{"compound": "intermetallic ZrAgSn", "space_group": "F-43m", "method": "PET-OMat-S (machine-learned potential)", "formation energy [eV/atom]": -0.10}
{"compound": "SrAg2P", "space_group": "I-4m2", "method": "PET-OMat-S (machine-learned potential)", "lowest optical phonon at the zone centre (negative if imaginary) [cm⁻¹]": 60.28}